Calculated properties

vdW-DF-cx gives cubic Cu3 Sb1 Se4 (No. 215) an average DOS within approximately ±0.4 eV of the Fermi level of 0.437 states/eV per atom.
HSE06 predicts that Al substituting for Si (site 1 of 3) in rhombohedral Ni2 Pt1 Si3 (No. 160) (substitution level 1/12) has an average DOS within approximately ±0.4 eV of the Fermi level of 0.313 states/eV per atom.
PET-OMat-S (machine-learned potential) predicts that tetragonal Ca1 Hf2 Ir2 (No. 139) has a bulk modulus of 115 GPa.
PBEsol predicts that monoclinic As2 Au2 Cs2 K1 Na1 (No. 6) has a V/N of 31.7 A^3/atom.
r2SCAN predicts that neutral B at an interstitial site in hexagonal Ir3 La1 Zn2 (No. 191) (36-atom supercell, referenced to the pure elements) has a formation energy of 0.08 eV.
mBJ gives orthorhombic Se2 Te1 Zn3 (No. 24) an electron effective mass of 0.15 m_0.
HSE06 predicts that P substituting for O (site 1 of 3) in θ-Al2O3 (C2/m) (1 in 36) has a calculated largest E_g near the Fermi energy of 2.904 eV, a calculated E_gap (HOMO-LUMO) of 1.588 eV, a cell spin magnetic moment of 1 Bohr magnetons and a maximum local spin moment of 0.383 Bohr magnetons. Experiment gives undoped Al2O3 (θ, C2/m) a band gap of 7.4 eV.
PBEsol predicts that tetragonal O2 Pb1 Sr1 (No. 123) has a mixing energy relative to SrO and PbO in the Fm-3m structure of -45.67 meV per atom.
HSE06 predicts that rhombohedral C2 Cr3 (No. 167) (remark: doubtful: it includes the strain energy of another functional's geometry) has a formation enthalpy of 0.64 eV atom⁻¹. When C2 Cr3 (orthorhombic, Pnma) is measured, the formation enthalpy is -88.8 kJ/mol (298 K).
LDA predicts that monoclinic In2 Pt2 Sr1 (No. 11) has an average DOS within approximately ±0.4 eV of the Fermi level of 0.481 states/eV per atom.
r2SCAN predicts that a neutral W-on-Co antisite (site 1 of 4) in tetragonal Co9 Nb2 W1 (No. 123) (48-atom supercell, referenced to the pure elements) has a formation energy of 1.04 eV.
r2SCAN predicts that Na5LiO6 (R32) has an electron effective mass of 0.62 m_0.
HISS predicts that Fe substituting for W in W2B (I4/mcm) (6.25% Fe) has an average DOS within approximately ±0.4 eV of the Fermi level of 0.336 states/eV per atom, an electron spin polarization in an energy window around E_F of -0.51 %, a cell spin magnetic moment of 2.55 Bohr magnetons and a maximum local spin moment of 3.100 Bohr magnetons.
LDA predicts that orthorhombic Au2 Ge3 Sr2 (No. 63) has an average DOS within approximately ±0.4 eV of the Fermi level of 0.332 states/eV per atom.
HSE06 predicts that monoclinic Co2 Ni5 Pd4 (No. 12) has a calculated VBM–CBM gap of 0.00 eV.
vdW-DF-cx gives the (100) surface of Hg3STe2 (Cmc21) (20.0 Å film) (remark: doubtful: it includes the strain energy of another functional's geometry) a surface formation energy of 0.23 J/m².
HSE06 gives a neutral Ni-on-Al antisite (site 3 of 3) in Ni4AuAl3 (P4/mmm) (32-atom cell) (remark: doubtful: the average over energy may be far from the value at the Fermi level itself, and can even change the other way) an average DOS within approximately ±0.4 eV of the Fermi level of 0.375 states/eV per atom.
SG4 gives Ni5Sn7 (I4mm) an average DOS within approximately ±0.4 eV of the Fermi level of 0.445 states/eV per atom.
r2SCAN gives the (11-20) surface plane of rhombohedral Cs1 Rh1 Se2 (No. 160) (7.8 Å thick film) an E_vac − E_VBM of 3.20 eV.
HSE06 gives a neutral Ta vacancy in tetragonal Mo3 Nb1 Ta2 (No. 123) (24 atoms per supercell) an average DOS within approximately ±0.4 eV of the Fermi level of 0.666 states/eV per atom.
HISS predicts that the (001) surface plane of monoclinic Au1 In2 Pd8 (No. 12) (12.1 Å thick film) has an electron work function of 4.45 eV.
r2SCAN predicts that hexagonal Ca2 Ir3 V1 (No. 194) has a calculated VBM–CBM gap of 0.00 eV.
optB88-vdW predicts that LaH2I (R-3m) (remark: doubtful: it includes the strain energy of another functional's geometry) has a formation enthalpy of -1.13 eV atom⁻¹.
PBEsol gives Sc substituting for Zr (site 2 of 4) in rhombohedral N7 V3 Zr4 (No. 160) (25% Sc doping) an average DOS within approximately ±0.4 eV of the Fermi level of 0.551 states/eV per atom.
r²SCAN+D3(BJ) gives Sn3S4Se2 (R3) a formation enthalpy of -0.54 eV atom⁻¹.
PBEsol predicts that the (100) surface plane of tetragonal Ba1 O1 Sb2 Sr3 (No. 107) (9.9 Å thick film) has a calculated VBM–CBM gap of 0.41 eV.
r2SCAN predicts that Cl substituting for Se (6-fold site) in tetragonal Sc6 Se8 Y1 (No. 139) (substitution level 1/16) has an average DOS within approximately ±0.4 eV of the Fermi level of 0.429 states/eV per atom.
PBEsol predicts that MgZr3Ir2NiAl2 (Amm2) has an average DOS within approximately ±0.4 eV of the Fermi level of 0.614 states/eV per atom.
r2SCAN gives Ta substituting for Sc in tetragonal Pt9 Sc2 Y1 (No. 123) (substitution level 1/4) a ΔE_sub of 0.93 eV.
r2SCAN gives Sb substituting for Pb in orthorhombic Cd3 Pb1 S1 Se3 (No. 25) (substitution level 1/4) a cell spin magnetic moment of 1 Bohr magnetons and a maximum local spin moment of 0.316 Bohr magnetons.
r²SCAN+SOC gives the (001) surface plane of orthorhombic Ir2 Si1 (No. 62) (11.5 Å thick film) an electron work function of 5.05 eV.
evGW0@PBEsol gives cubic Ag1 B1 C4 N4 (No. 215) a median photon energy hν for optical transitions of 12.72 eV.